β-Si3N4(0001) surface with 6.0 NH2/nm² and 6.0 NH/nm², reaction N-H* + N-Ta(NMe2)4* → (N)2Ta(NMe2)3* + HNMe2 (later ligand exchange; following N-H* + Ta(NMe2)5 → N-Ta(NMe2)4* + HNMe2; the grafted Ta is bonded to one NH of the surface), lateral cell size 1.50 nm² / rev-vdW-DF2//r2SCAN+rVV10 (remark: not checked against measurements; may be largely strain) / reaction energy to the separated products: 0.87 eV / reaction energy to the adsorbed products, before desorption: 0.62 eV / desorption energy of the gaseous byproduct: 0.24 eV
reaction Co(cyclo[C(CHCH3)CHCHCHCH])(EtCp)* → Co(EtCp)* + cyclo[C(CHCH3)CHCHCHCH]* on Si-terminated CoSi2(111) precovered with 16.1 Si per nm², lateral cell area: 1.49 nm² / rev-vdW-DF2 (remark: this method missed its lab check on clean surfaces' barriers; DFT didn't follow the whole path; the clean surface's cell may differ in width; the clean surface's value is doubtful) / change in transition-state energy from the clean surface, with both energies relative to the gas: -0.28 eV
reaction Ru(tmm)(CO)* → Ru(CO)* + tmm* on Al/Ru-terminated RuAl(110), tmm: trimethylenemethane / optB88-vdW//rev-vdW-DF2 (remark: this method puts whole depositions too far uphill) / ΔE_rxn (species adsorbed separately): 0.68 eV
ZrSiO4 (space group I41/amd), La on Zr's site next to N on O's site, charge 0, spin 1, about Cs symmetry, nucleus: Zr with 7 O at 2.05 to 2.30 Å and 1 N at 2.29 Å, 2.29 Å from the atom with the most spin / DD-PBE0 on HSE06 geometries (remark: the ground state is unsure; the isotropic part is numerically unsure by about 3 MHz; the isotropic part lacks core polarization) / isotropic component of the ⁹¹Zr hyperfine tensor: 9.47 MHz
GaAs (F-43m) with Sc on 1.56% of the Ga sites (3.4×10²⁰ cm⁻³), periodic array of neutral dopants, at the undoped r2SCAN lattice, no spin-orbit coupling / TASK on r2SCAN geometries (remark: the same calculation in HSE06 missed its lab check) / calculated Eg(doped) − Eg(undoped), taken between host-like band edges: 0.057 eV
the aqueous oxidation of the Ge-Si bond of GeH2F-SiH3 (a cluster model of SiGe) by HO2⁻, 3 further explicit waters, etchant at 1 mol/L, multistep oxidation / DLPNO-CCSD(T)/CBS//B3LYP-D4 plus ωB97M-V/SMD solvation (remark: this method missed its lab check; no saddle was found, so a constrained structure stands in for it; in ωB97M-V/SMD it lies below a neighboring minimum, so is no barrier from that side) / ΔG of TS1 for Ge-O bond formation at 25 °C with respect to the separate reactants: 13.6 kJ/mol
tantalum(IV) carbide (TaC) (space group Fm-3m, #225), Ga diffusion via vacancies, substitutional on the C site, paired with V_C / optB86b-vdW on r2SCAN geometries (remark: not checked against measurements) / solute–vacancy binding energy (positive = attractive): 0.12 eV
θ-aluminum(III) oxide (space group C2/m, #12), N substituting for O adjacent to an interstitial H atom, global-minimum configuration found for each charge state / DFT (r2SCAN) (remark: the pair may not be bound; its two charges lie on unlike sites or axes; not checked against measurements) / (0/2-) defect level above the top of the valence band: 4.94 eV / linear pressure coefficient of ε(0/-2) − E_VBM: 20 meV/GPa / pressure dependence of the (0/-2) level depth below EC, d(EC − ET)/dP: 25 meV/GPa
rupture of the Si–N linkage upon OH⁻ attack on SiF3–NHSiH3 (a molecular model of silicon nitride) in aqueous media, associative attack at 1 molar etchant, with 4 more water molecules included explicitly / ωB97M-V/SMD//B3LYP-D4 (remark: this method missed its lab check; the vibrations don't confirm a saddle) / Gibbs free energy difference ΔG at 25 °C of transition state 1 (Si-O formation accompanied by H transfer) with respect to the sum of the isolated reactants: 24.6 kJ/mol
substitutional Cl on the Co sublattice at the B20 CoSi(001)/Ru(0001) coincidence interface, 0.96 nm² of interface per solute atom, supercell with 5:15 surface cells, rotation angle 11.6°, in-plane strains in Ru of 2.5% and -1.4% / DFT-PBEsol (remark: the same calculation in r2SCAN missed its lab check; an idealized interface, with no sites tried inside the Ru; the interface was relaxed in a higher electronic state; the conductor would break within itself first) / Rice-Wang ΔW_sep per solute, solute retained on the cleaved CoSi surface (< 0 embrittling): -4.41 eV
cadmium monosulfide (CdS) (space group P63mc, #186), O on S's site at the I2 stacking fault on (0001), in the q = 0 charge state / HSE06 on r2SCAN geometries (remark: not checked against measurements) / segregation energy at the site closest to the fault plane (negative = bound): 0.032 eV / segregation energy at the lowest-energy site near the fault (negative = bound): 0.001 eV
an O vacancy holding one H in amorphous In-Sn oxide (In:Sn = 5:1), Fermi level at the conduction band minimum, against ½O2 and ½H2 / DD-PBE0 (remark: a learned potential made the glass; not checked against measurements) / standard deviation of the formation energy over sites, charge state +1: 0.48 eV
pristine Ir(111), band of the antisymmetric C-H stretch of CH3 bonded to C (one mode per cell) at the reacting site after the step Pt(MeCp)Me3 → Pt(MeCp)Me2* + Me*, A_cell = 1.0 nm² / rev-vdW-DF2 (remark: other bonds also changed, which the equation doesn't show; the product may have lower forms) / d_avg of the bonds involved in the stretching mode: 1.102 Å
a-Ga-Zn-O (cation ratio Ga:Zn = 5:1), Ga atom (bonded to 5 O; 3.54 Å from the defect) at an O vacancy holding one H (charge +1; as H on metal; the missing O was bonded to 2 Ga and 1 Zn; nearest metals Ga at 1.6 Å, Zn at 2.3 Å, Ga at 2.8 Å, Ga at 2.8 Å and Ga at 3.2 Å) / LAK on r2SCAN geometries (remark: such values missed their lab check; a learned potential made the glass) / ⁷¹Ga NMR quadrupolar coupling parameter C_Q: -16.9 MHz
gaseous Co(CO)2(NO)(py)⁻, doublet, in loosely held pieces, anion of: dicarbonyl(nitrosyl)(pyridine)cobalt / ωB97X-D3(BJ) / Co-C distance (min.): 1.763 Å / Co-N distance (min.): 1.708 Å
an extra Cl atom in amorphous Ta50N32O18, in one cell, at the highest saddle of the easiest endless path, with nearby atoms Ta 2.32, Ta 2.43, N 2.53, N 2.54, Ta 2.68, Ta 2.78 Å away, without zero-point energy / PBEsol on rescaled r2SCAN geometries (remark: not checked against measurements; for H in metallic glasses such barriers are mostly above the measured ones; a learned potential made the glass) / Ea,perm (per atom, vs. Cl2 gas): 2.50 eV